Crystal	Symmetry	System	Theory	Computed energy gap [eV]
ScNbS4	C2/m	-	HSE06 hybrid DFT	1.26
tetragonal MgCd2WN4	I-42m, #121	fixed MgZn2WN4 cell	HSE06 hybrid DFT	3.14